Relaxed structures from a DFT study of these cases:
- bulk polar (Pca21) ZrO2; stress-free
- bulk rutile RuO2; stress-free
- a shorted capacitor of polar (Pca21) ZrO2 (001) between O-ended RuO2(100) electrodes; 8 cation planes thick, rutile RuO2 strained to fit the film, abrupt single-domain model

They can include metastable forms, forms that only their symmetry keeps from distorting, and reference structures, such as a clean host or a free molecule. Many lattices were held, and may come from another functional. Learned potentials proposed many of the starting structures, and made any amorphous part.

A periodic stack of film and electrode (156 O, 30 Ru and 48 Zr atoms), relaxed in r2SCAN+rVV10 with its third lattice vector free:
234
Lattice="5.2694 0 0 0 15.1772 0 2.094 3.9859 32.1667" pbc="T T T"
O 3.701 6.357 0.826
O 1.533 1.305 0.922
O 1.734 3.844 0.928
O 3.985 8.917 0.924
O 4.194 13.846 0.914
O 1.202 11.501 0.977
O 4.415 3.787 1.107
O 1.016 6.41 1.121
O 1.384 8.993 1.086
O 4.136 1.192 1.177
O 3.852 11.425 1.303
O 1.542 13.948 1.329
Zr 0.327 2.486 2.232
Zr 2.701 5.14 2.24
Zr 5.16 7.742 2.202
Zr 2.614 10.127 2.321
Zr 2.827 15.236 2.32
Zr 5.331 12.691 2.446
O 1.783 1.312 3.533
O 1.135 3.819 3.543
O 4.279 6.416 3.49
O 3.812 13.944 3.541
O 4.433 1.395 3.647
O 3.73 3.959 3.611
O 1.679 6.298 3.627
O 1.021 8.856 3.61
O 3.671 8.92 3.574
O 1.629 11.44 3.55
O 4.289 11.482 3.789
O 1.142 13.904 3.784
Zr 5.333 5.126 4.748
Zr 2.803 2.634 4.844
Zr 2.64 7.606 4.853
Zr 5.324 10.143 4.916
Zr 2.707 12.694 4.897
Zr 5.379 15.249 4.91
O 1.183 1.328 6.11
O 3.804 1.332 6.139
O 4.356 3.849 6.098
O 1.715 3.852 6.109
O 1.084 6.376 6.12
O 3.735 6.37 6.082
O 1.119 11.438 6.104
O 4.315 13.955 6.097
O 1.646 8.893 6.167
O 4.27 8.907 6.174
O 1.696 13.937 6.242
O 3.736 11.46 6.252
Zr 5.381 2.587 7.368
Zr 2.713 5.124 7.376
Zr 5.342 7.625 7.398
Zr 2.694 10.169 7.433
Zr 5.351 12.695 7.42
Zr 2.744 15.261 7.396
O 1.701 1.339 8.648
O 3.763 3.864 8.645
O 1.665 11.454 8.637
O 3.764 13.966 8.627
O 4.337 1.336 8.657
O 1.129 3.86 8.655
O 1.666 6.385 8.662
O 4.29 6.385 8.656
O 1.064 8.886 8.739
O 4.305 11.456 8.749
O 1.128 13.952 8.725
O 3.699 8.932 8.764
Zr 2.716 2.62 9.924
Zr 5.332 5.101 9.907
Zr 2.703 12.733 9.926
Zr 5.342 15.229 9.919
Zr 2.643 7.646 9.976
Zr 5.281 10.148 9.985
O 1.101 11.43 11.139
O 4.308 13.957 11.125
O 1.677 3.854 11.209
O 4.306 3.874 11.194
O 1.09 6.361 11.203
O 3.729 6.412 11.211
O 1.116 16.509 11.167
O 3.76 16.526 11.193
O 1.603 8.859 11.34
O 3.747 11.481 11.274
O 1.654 13.953 11.253
O 4.245 8.962 11.363
Zr 5.35 2.596 12.443
Zr 2.668 15.304 12.427
Zr 2.673 5.165 12.525
Zr 5.293 7.556 12.495
Zr 2.661 10.226 12.455
Zr 5.313 12.682 12.468
O 1.646 11.566 13.551
O 3.703 13.959 13.584
O 3.674 3.832 13.746
O 1.053 3.91 13.716
O 4.267 6.304 13.704
O 1.629 6.481 13.734
O 4.249 16.529 13.739
O 1.632 16.562 13.677
O 1.078 13.992 13.793
O 4.239 11.473 13.861
O 5.995 8.877 14.014
O 3.367 9.005 14.006
Zr 2.597 12.771 14.893
Zr 5.241 15.261 14.937
Zr 5.17 4.985 15.007
Zr 2.671 2.597 15.102
Zr 2.218 7.78 15.215
Zr 4.862 10.068 15.227
O 6.266 11.464 16.04
O 4.061 13.99 16.043
O 1.132 16.445 16.161
O 4.179 3.747 16.264
O 1.565 3.847 16.276
O 3.428 6.389 16.278
O 6.094 6.367 16.294
O 3.589 11.559 16.437
O 1.442 13.91 16.372
O 3.761 16.468 16.379
O 6.26 8.909 16.642
O 3.595 8.98 16.576
Zr 5.173 12.887 17.434
Zr 5.333 2.459 17.492
Zr 4.791 7.453 17.505
Zr 2.179 10.479 17.452
Zr 2.568 15.182 17.553
Zr 2.238 5.279 17.735
O 5.626 4.165 18.475
O 5.826 11.306 18.551
O 3.799 13.945 18.589
O 1.791 16.724 18.578
O 3.698 6.408 18.825
O 6.312 6.561 18.93
O 6.356 13.98 18.934
O 4.451 16.543 19.047
O 2.778 3.934 19.226
O 2.987 11.266 19.164
O 4.512 8.707 19.251
Ru 1.432 12.26 20.109
Ru 4.82 14.807 20.084
Ru 2.921 17.332 20.1
Ru 6.402 4.645 20.174
Ru 3.131 9.617 20.329
Ru 4.877 7.069 20.374
O 4.686 5.123 20.851
O 5.085 13.06 20.922
O 3.187 15.552 20.908
O 6.598 2.888 20.973
O 6.296 8.358 20.963
O 1.636 10.626 21.089
O 3.366 7.909 21.277
O 4.233 10.587 21.495
O 2.415 13.097 21.496
O 5.827 15.558 21.517
O 3.946 2.797 21.581
O 2.171 5.334 21.609
O 5.462 6.76 22.13
Ru 5.773 9.776 22.378
Ru 4.007 12.334 22.373
Ru 2.181 14.827 22.398
Ru 5.586 17.29 22.443
Ru 3.73 4.552 22.479
Ru 2.017 7.188 22.454
O 5.393 3.886 23.32
O 2.023 8.982 23.294
O 5.557 11.531 23.296
O 3.812 14.088 23.269
O 1.972 16.581 23.288
O 3.511 6.323 23.393
O 4.665 8.911 23.766
O 2.954 11.541 23.811
O 6.437 14.085 23.883
O 4.602 16.57 23.944
O 2.76 3.86 23.977
O 6.354 6.403 24.085
Ru 4.693 7.154 24.743
Ru 3.107 9.734 24.674
Ru 6.627 12.298 24.704
Ru 6.419 4.605 24.82
Ru 4.81 14.797 24.772
Ru 2.957 17.278 24.813
O 6.791 10.518 25.509
O 3.111 7.933 25.56
O 5 13.022 25.596
O 3.167 15.498 25.64
O 4.804 5.383 25.662
O 6.583 17.996 25.667
O 5.756 7.965 26.116
O 4.144 10.511 26.104
O 2.357 12.992 26.219
O 2.166 5.349 26.265
O 5.793 15.489 26.29
O 3.953 18.015 26.309
Ru 5.771 9.782 26.916
Ru 2.042 7.172 27.019
Ru 3.779 4.631 27.137
Ru 3.994 12.245 27.057
Ru 2.165 14.748 27.127
Ru 5.585 17.259 27.169
O 2.069 8.962 27.746
O 3.61 6.457 27.9
O 5.646 11.524 27.884
O 5.402 3.89 27.991
O 3.788 13.979 27.993
O 1.944 16.517 28.026
O 4.779 9.06 28.351
O 6.205 6.507 28.5
O 2.999 11.383 28.485
O 2.72 3.916 28.605
O 6.449 13.95 28.599
O 4.566 16.498 28.63
Ru 3.137 9.534 29.225
Ru 4.585 7.378 29.318
Ru 6.365 4.755 29.382
Ru 6.701 12.128 29.376
Ru 4.822 14.69 29.417
Ru 2.938 17.309 29.432
O 4.681 5.619 30.23
O 6.819 10.286 30.152
O 2.922 7.852 30.26
O 5.128 12.879 30.363
O 6.62 18.174 30.388
O 3.325 15.544 30.557
O 5.666 8.061 30.893
O 2.573 12.686 30.901
O 5.923 15.407 30.925
O 7.078 5.541 31.011
O 3.909 10.071 30.953
O 3.892 18.134 30.987
Zr 2.116 9.108 31.879
Zr 4.467 11.696 31.923
Zr 7.309 14.318 31.954
Zr 5.189 6.507 32.064
Zr 4.749 16.628 32.084
Zr 2.35 19.059 32.052
